DFT results

When CsCuCl$_{2}$F [Fmmm, orthorhombic] is calculated with r2SCAN+rVV10, the conduction-band effective mass is 0.86 m0.
We ran r²SCAN on Y$_{3}$Si$_{6}$N$_{11}$ [P4bm, tetragonal] and found that its conduction-band effective mass is 2.60 m0.
In the lab, CdO (Fm-3m) shows an electron mass of 0.14 m_e. When CdO [I4/mcm, tetragonal] is calculated with r²SCAN, the conduction-band effective mass is 0.19 m0.
We ran r²SCAN on Ba2PtZrO6 [Fm-3m] and found that its conduction-band effective mass is 0.45 m0.
When LiAgPuBr$_{6}$ [P$\bar{3}$1c, trigonal] is calculated with r2SCAN+rVV10, the conduction-band effective mass is 10.00 m0.
We ran r²SCAN on Sr$_{3}$TcH$_{7}$ [P6$_{3}$/mmc, hexagonal] and found that its conduction-band effective mass is 0.95 m0.
When C4H5N3 [C2/c] is calculated with r2SCAN+rVV10, the conduction-band effective mass is 3.80 m0.
When Rb3KTe2 [P-4m2] is calculated with r2SCAN+rVV10, the conduction-band effective mass is 0.32 m0.
We ran r²SCAN on TlInCr$_{2}$O$_{8}$·2H$_{2}$O [C2/m, monoclinic] and found that its conduction-band effective mass is 7.50 m0.
We ran r²SCAN on LaB$_{2}$O$_{4}$F [Pbca, orthorhombic] and found that its conduction-band effective mass is 46.00 m0.
We ran r2SCAN+rVV10 on ZnGa$_{2}$Br$_{8}$ [C2/m, monoclinic] and found that its conduction-band effective mass is 0.64 m0.
We ran r2SCAN+U on MgFe(CO$_{3}$)$_{2}$ [P$\bar{1}$, triclinic] and found that its conduction-band effective mass is 7.30 m0.